DFT results

When Ag2CO3 (silver(I) carbonate) (space group No. 11) (+1.5% strain applied along the [100] axis) is calculated with BEEF-vdW (remark: doubtful), the hole effective mass (harmonic mean over directions) is 1.271 m_0. We ran DFT (PBEsol) on In4Hf2GeO12 (space group No. 1) (remark: doubtful) and found that its hole effective mass (harmonic mean over directions) is 3.227 m_0. When RbBaAs (space group No. 189) is calculated with DFT (PBEsol) (remark: doubtful: the gap is so narrow that the bands may be inverted), the hole effective mass (harmonic mean over directions) is 0.202 m_0. When PbSc2ZrO6 (space group No. 155) is calculated with DFT (PBEsol), the hole effective mass (harmonic mean over directions) is 2.877 m_0.